Q: What does r2SCAN meta-GGA give for Al₂Rh₅SnY₂ (#127)?
A: The average atomic basin volume of yttrium from Bader analysis is 14.3 Å^3, the average atomic basin volume of rhodium from Bader analysis is 22.2 Å^3, the average atomic basin volume of aluminum from Bader analysis is 6.0 Å^3 and the average atomic basin volume of tin from Bader analysis is 18.4 Å^3.

Task: estimate the r2SCAN meta-GGA result for Ba₂C₂Rh (#164).
Answer: average atomic basin volume of barium from Bader analysis 29.2 Å^3, average atomic basin volume of rhodium from Bader analysis 29.8 Å^3 and average atomic basin volume of carbon from Bader analysis 14.8 Å^3

Task: estimate the r2SCAN meta-GGA result for Zr3Zn3Al2 (Cmcm).
Answer: average atomic basin volume of zirconium from Bader analysis 16.8 Å^3, average atomic basin volume of zinc from Bader analysis 21.6 Å^3 and average atomic basin volume of aluminum from Bader analysis 14.0 Å^3

Q: What does r2SCAN meta-GGA give for LaMgNbO₆Sr (#82)?
A: The average atomic basin volume of strontium from Bader analysis is 15.8 Å^3, the average atomic basin volume of lanthanum from Bader analysis is 18.1 Å^3, the average atomic basin volume of magnesium from Bader analysis is 4.4 Å^3, the average atomic basin volume of niobium from Bader analysis is 8.6 Å^3 and the average atomic basin volume of oxygen from Bader analysis is 13.2 Å^3.

Q: What does r2SCAN+rVV10 give for CaPuTe₂ (#164)?
A: The average atomic basin volume of calcium from Bader analysis is 14.7 Å^3, the average atomic basin volume of plutonium from Bader analysis is 24.2 Å^3 and the average atomic basin volume of tellurium from Bader analysis is 44.0 Å^3.

Task: estimate the r2SCAN+rVV10 result for K2NaP (P63/mmc).
Answer: average atomic basin volume of potassium from Bader analysis 24.1 Å^3, average atomic basin volume of sodium from Bader analysis 13.1 Å^3 and average atomic basin volume of phosphorus from Bader analysis 57.8 Å^3

Task: estimate the r2SCAN meta-GGA result for Ge₃La₂Rh₄Zn (#115).
Answer: average atomic basin volume of lanthanum from Bader analysis 20.8 Å^3, average atomic basin volume of rhodium from Bader analysis 20.1 Å^3, average atomic basin volume of zinc from Bader analysis 13.6 Å^3 and average atomic basin volume of germanium from Bader analysis 16.5 Å^3

Task: estimate the r2SCAN meta-GGA result for AuPd₈Sr₃ (#166).
Answer: average atomic basin volume of strontium from Bader analysis 17.8 Å^3, average atomic basin volume of palladium from Bader analysis 19.9 Å^3 and average atomic basin volume of gold from Bader analysis 23.0 Å^3

Task: estimate the r2SCAN meta-GGA result for BaGe₂Sr₃ (#26).
Answer: average atomic basin volume of barium from Bader analysis 32.7 Å^3, average atomic basin volume of strontium from Bader analysis 23.6 Å^3 and average atomic basin volume of germanium from Bader analysis 53.7 Å^3

Q: What does r2SCAN meta-GGA give for Fe₃GaPt₄ (#47)?
A: The average atomic basin volume of iron from Bader analysis is 10.0 Å^3, the average atomic basin volume of platinum from Bader analysis is 18.0 Å^3 and the average atomic basin volume of gallium from Bader analysis is 11.0 Å^3.

Q: What does r2SCAN+rVV10 give for GaPSbSr₂ (#11)?
A: The average atomic basin volume of strontium from Bader analysis is 21.1 Å^3, the average atomic basin volume of gallium from Bader analysis is 24.1 Å^3, the average atomic basin volume of antimony from Bader analysis is 48.1 Å^3 and the average atomic basin volume of phosphorus from Bader analysis is 35.2 Å^3.

Q: What does r2SCAN meta-GGA give for Au₄Zn₃ (#166)?
A: The average atomic basin volume of gold from Bader analysis is 21.1 Å^3 and the average atomic basin volume of zinc from Bader analysis is 11.1 Å^3.

Q: What does r2SCAN meta-GGA give for Cu3MnGa2Se6 (Fdd2)?
A: The average atomic basin volume of copper from Bader analysis is 15.0 Å^3, the average atomic basin volume of manganese from Bader analysis is 14.7 Å^3, the average atomic basin volume of gallium from Bader analysis is 14.8 Å^3 and the average atomic basin volume of selenium from Bader analysis is 29.1 Å^3.

Q: What does r2SCAN+rVV10 give for La₆P₃Se₂Te (#12)?
A: The average atomic basin volume of lanthanum from Bader analysis is 23.1 Å^3, the average atomic basin volume of phosphorus from Bader analysis is 32.5 Å^3, the average atomic basin volume of tellurium from Bader analysis is 40.1 Å^3 and the average atomic basin volume of selenium from Bader analysis is 34.6 Å^3.

Q: What does r2SCAN+rVV10 give for Au₂ClCs₆I₃ (#12)?
A: The average atomic basin volume of cesium from Bader analysis is 41.1 Å^3, the average atomic basin volume of gold from Bader analysis is 51.7 Å^3, the average atomic basin volume of iodine from Bader analysis is 62.7 Å^3 and the average atomic basin volume of chlorine from Bader analysis is 41.2 Å^3.

Task: estimate the r2SCAN meta-GGA result for AlGa₂Mn₅ (#139).
Answer: average atomic basin volume of manganese from Bader analysis 13.8 Å^3, average atomic basin volume of gallium from Bader analysis 15.4 Å^3 and average atomic basin volume of aluminum from Bader analysis 12.5 Å^3